Within vdW-DF-C09, FePd3Cu (space group Cmcm) is found to have a net magnetic moment μ of 0.79 Bohr magnetons per atom. a (1 0 0)-oriented CeSF surface (space group P4/nmm) (13.6 Å film) was studied in DFT-PBEsol, where its net magnetic moment μ equals 0.31 Bohr magnetons per atom.